formula & space group & method & remark & E$_{form}$ [eV per atom] \\
\hline
AgCd$_3$NbTa$_5$ & Amm2, no. 38 & LDA & doubtful: it includes the strain energy of another functional's geometry & 0.15 \\